First-principles data

amorphous InGaZnO4 generated with a cooling rate of 270 K/ps, In atom (bonded to 6 O at 2.09 to 2.45 Å), defect-free, melt-quenched sample 4 / r²SCAN with semicore states (remark: such values missed their lab check, which had only other elements; a learned potential made the glass) / ¹¹⁵In NQCC (C_Q): 205 MHz
amorphous phase of In-Ga-Zn-O with 2:3:1 cation stoichiometry, In atom (bonded to 6 O; 3.75 Å from the defect) at interstitial H (charge +1; as a hydroxyl; nearest metals Ga at 2.4 Å, Zn at 2.8 Å, In at 2.8 Å, In at 3.4 Å and In at 3.5 Å) / LAK on r²SCAN geometries (remark: such values missed their lab check, which had only other elements; a learned potential made the glass) / ¹¹⁵In NQCC (C_Q): -306 MHz